With DFT-r2SCAN, we obtain for Hg4Zn3Te7 (R3m) (R3m order with 43% unlike pairs) an enthalpy of formation of -0.33 eV per atom.

With RPA@r²SCAN, we obtain for ordered Mg0.5Zn0.5Se0.5Te0.5 (R3m) (remark: doubtful: it includes the strain energy of another functional's geometry) an enthalpy of formation of -0.94 eV per atom.